DD-r2SCANH run on Rb2ZrClBr5 (space group I4mm, tetragonal), Se-for-Cl substitution (Se_Cl), 1 in 4 (remark: doubtful: the cell's symmetry or starting geometry may have kept it from a lower structure) finished: calculated largest eigenvalue gap in the neighborhood of the Fermi level = 2.777 eV, calculated HOMO-LUMO gap = 2.777 eV